First-principles data

Task: estimate the GGA-PBEsol result for rock-salt NPa.
Answer: shear modulus of elasticity 98 GPa and Young's modulus 259 GPa

Q: What does r2SCAN+U give for Fe7Ti5O18 (P1)?
A: The net spin moment is 0.67 Bohr magnetons per atom.